Computed values

MnP4O11 [P21/c] by r2SCAN+U → modulus of rigidity (G) 26.4 GPa, Young's modulus E 63.9 GPa, Poisson coefficient 0.21, D_calc 2.65 g/cm3, bulk modulus B 33.3 GPa, elastic anisotropy (universal index) 0.77
orthorhombic Hf₃Sc [Imm2] by r2SCAN → modulus of rigidity (G) 61.0 GPa, Young's modulus E 151 GPa, Poisson coefficient 0.24, D_calc 10.6 g/cm3, bulk modulus B 96.0 GPa, elastic anisotropy (universal index) 0.00
hexagonal Ni₅Ge₂ [P6₃cm] by r2SCAN → modulus of rigidity (G) 49.1 GPa, Young's modulus E 136 GPa, Poisson coefficient 0.38, D_calc 9.06 g/cm3, bulk modulus B 196 GPa, elastic anisotropy (universal index) 0.42
trigonal AgSbTeO₆ [P-31c] by r2SCAN → modulus of rigidity (G) 28.4 GPa, Young's modulus E 76.6 GPa, Poisson coefficient 0.35, D_calc 6.06 g/cm3, bulk modulus B 61.7 GPa, elastic anisotropy (universal index) 4.8
Ca3SnTe4 [P4/mmm] by r2SCAN+rVV10 → modulus of rigidity (G) 26.8 GPa, Young's modulus E 66.6 GPa, Poisson coefficient 0.24, D_calc 4.85 g/cm3, bulk modulus B 42.9 GPa, elastic anisotropy (universal index) 1.1
tetragonal Zn₂Zr₂Hf [P4/mbm] by r2SCAN → modulus of rigidity (G) 47.2 GPa, Young's modulus E 124 GPa, Poisson coefficient 0.31, D_calc 8.36 g/cm3, bulk modulus B 111 GPa, elastic anisotropy (universal index) 0.28
hexagonal Al₂CrZr₆ [P-62m] by r2SCAN → modulus of rigidity (G) 46.7 GPa, Young's modulus E 120 GPa, Poisson coefficient 0.28, D_calc 5.75 g/cm3, bulk modulus B 91.0 GPa, elastic anisotropy (universal index) 0.29
trigonal Ir₂NiSc₃ [P-3m1] by r2SCAN → modulus of rigidity (G) 56.6 GPa, Young's modulus E 151 GPa, Poisson coefficient 0.34, D_calc 9.79 g/cm3, bulk modulus B 154 GPa, elastic anisotropy (universal index) 0.63
hexagonal Al₃Pd₂La [P6/mmm] by r2SCAN → modulus of rigidity (G) 56.8 GPa, Young's modulus E 146 GPa, Poisson coefficient 0.28, D_calc 6.44 g/cm3, bulk modulus B 113 GPa, elastic anisotropy (universal index) 0.03
YPdPt4Al2 [I4/mmm] by r2SCAN → modulus of rigidity (G) 76.1 GPa, Young's modulus E 200 GPa, Poisson coefficient 0.32, D_calc 13.5 g/cm3, bulk modulus B 181 GPa, elastic anisotropy (universal index) 0.12
HfTiN2 [P4/mmm] by r2SCAN → modulus of rigidity (G) 181 GPa, Young's modulus E 448 GPa, Poisson coefficient 0.24, D_calc 9.90 g/cm3, bulk modulus B 283 GPa, elastic anisotropy (universal index) 0.27
Cs2Ca2Be3F12 [P213] by r2SCAN → modulus of rigidity (G) 19.0 GPa, Young's modulus E 47.0 GPa, Poisson coefficient 0.23, D_calc 3.31 g/cm3, bulk modulus B 29.5 GPa, elastic anisotropy (universal index) 0.03